First-principles data

Formula; Symmetry; Case; Functional; Average distance from each atom to its closest neighbor [Å]; Extent of the slab's atomic coordinates along the surface normal [Å]; Separation of the closest pair of atoms [Å]
tetragonal Fe3 Ga1 Ni4 (1 0 0); I4/mmm; 8.8 Å film; DFT (PBEsol); 2.445; 7.319; 2.395